Calculated properties

crystal & space group & theory & remark & result \\
\hline
Mg2Cd4Se3STe2 & No. 1 & r2SCAN & - & reciprocal of the direction-averaged inverse hole effective mass 0.363 mₑ; isotropic shear modulus μ (Hill approximation) 15.47 GPa; Young's modulus E in the Hill approximation 41.89 GPa; highest Gamma-point phonon wavenumber of the calculated cell 324.4 1/cm; formation energy referenced to the Imm2 phases of MgCd2S2Te and MgCd2Se2Te 1.303 meV/atom; Poisson's ratio νH in the Hill approximation 0.354 \\
In4Ga2AlAsSb6 & No. 8 & HISS & - & reciprocal of the direction-averaged inverse hole effective mass 0.119 mₑ; formation energy referenced to the Imm2 phases of Ga6AlAsSb6 and In6AlAsSb6 7.068 meV/atom \\
AlIn3O4Cl4 & Fmm2 & rVV10 & - & reciprocal of the direction-averaged inverse hole effective mass 1.598 mₑ; isotropic shear modulus μ (Hill approximation) 23.98 GPa; Young's modulus E in the Hill approximation 59.76 GPa; highest Gamma-point phonon wavenumber of the calculated cell 659.0 1/cm; formation energy referenced to the Pmmn phases of InOCl and AlOCl 28.93 meV/atom; Poisson's ratio νH in the Hill approximation 0.246 \\
ZrTa3O6 & No. 148 & MS1 & - & reciprocal of the direction-averaged inverse hole effective mass 2.433 mₑ \\
ordered LiBr0.2I0.8 & No. 139 & mBEEF & doubtful & reciprocal of the direction-averaged inverse hole effective mass 1.082 mₑ \\
KTl2AlF6 & No. 225 & mTASK & - & reciprocal of the direction-averaged inverse hole effective mass 1.381 mₑ \\
Rb2PdCdHgCl8 & No. 8 & WC & - & reciprocal of the direction-averaged inverse hole effective mass 2.832 mₑ \\
Zn3PI3 & No. 6 & r2SCAN & doubtful: two programs disagree under PBEsol & reciprocal of the direction-averaged inverse hole effective mass 1.018 mₑ \\
SrCaAlNbO6 & F-43m & TM & - & reciprocal of the direction-averaged inverse hole effective mass 1.145 mₑ \\
Hf4Se7S & Cm & r²SCAN+rVV10 & - & reciprocal of the direction-averaged inverse hole effective mass 0.287 mₑ \\
Na2HOBr & No. 11 & r2SCAN & doubtful & reciprocal of the direction-averaged inverse hole effective mass 0.984 mₑ \\
CsRbPbBrI3 & No. 44 & PBEsol & - & reciprocal of the direction-averaged inverse hole effective mass 0.263 mₑ; highest Gamma-point phonon wavenumber of the calculated cell 111.7 1/cm \\
Sr2GaO3H & No. 107 & r²SCAN+D3(BJ) & - & reciprocal of the direction-averaged inverse hole effective mass 1.330 mₑ \\
Ca2CdO3 & No. 71 & OFR2 & - & reciprocal of the direction-averaged inverse hole effective mass 1.141 mₑ \\
MgZn5S5Se & No. 156 & PBEsol & - & reciprocal of the direction-averaged inverse hole effective mass 0.419 mₑ; isotropic shear modulus μ (Hill approximation) 29.21 GPa; Young's modulus E in the Hill approximation 77.17 GPa; elastic stiffness constant C11 114.8 GPa; elastic stiffness constant C12 55.62 GPa \\
BaAgO4 & P-1 & PBEsol & doubtful: it relaxed to a cell whose proportions differ from the given one's by over 8% & reciprocal of the direction-averaged inverse hole effective mass 2.595 mₑ; isotropic shear modulus μ (Hill approximation) 16.39 GPa; Young's modulus E in the Hill approximation 44.18 GPa; highest Gamma-point phonon wavenumber of the calculated cell 1200 1/cm; Poisson's ratio νH in the Hill approximation 0.348; vL (polycrystal) 3.586 km s⁻¹ \\